Calculated properties

With r²SCAN+rVV10, we obtain for the reaction O-Si(SiCl3)Cl2* + H2 → O-SiH(SiCl3)Cl* + HCl (co-reactant's ligand exchange; following O-H* + Si2Cl6 → O-Si(SiCl3)Cl2* + HCl; the grafted Si is bonded to one O of the surface; SiCl3 = trichlorosilyl) on α-cristobalite SiO2(101) with a single-silanol density of 4.9 nm⁻² (simulation box cross-sectional area: 1.63 nm2) a change in zero-point energy from the adsorbed initial state to the transition state of 0.06 eV, a zero-point vibrational energy (ZPVE) correction to the transition state energy with respect to the isolated reactants of 0.12 eV, a ΔZPE of adsorption prior to reaction of 0.06 eV and a ZPE correction to the reaction energy from separated reactants to separated products of 0.10 eV.